DFT results

Formula; Functional; Remark; Result
reaction Ir(cyclo[CCH2CH2CHCHCH2CH2CH])(Cp)* → Ir(Cp)* + cyclo[CCH2CH2CHCHCH2CH2CH]* on Ir(100); harmonic transition-state theory on r²SCAN+rVV10//rev-vdW-DF2; "the same calculation in rev-vdW-DF2 missed its lab check on barriers; an adsorbate's ring lies on the surface, and has nearly left its metal; the saddle is mainly another motion than the bond's breaking; further bonds break past the saddle"; "log10(k_f/s⁻¹) at 200 °C 2.8; log10(k_f/s⁻¹) at 300 °C 4.8; log10(k_f/s⁻¹) at 400 °C 6.2"
CH2NH* → CHNH* + H* on the Al-terminated D0₂₃ ZrAl3(110) surface; harmonic transition-state theory on rev-vdW-DF2; this method missed its lab check on barriers; "log10(k_f/s⁻¹) at 200 °C 6.6; log10(k_f/s⁻¹) at 300 °C 7.7; log10(k_f/s⁻¹) at 400 °C 8.5; base-10 logarithm of the per-site reverse rate constant in s⁻¹ at 300 °C and unit coverages 7.0; log10 of the fraction of gas-phase collisions with the surface that lead to reaction at 300 °C 0.0"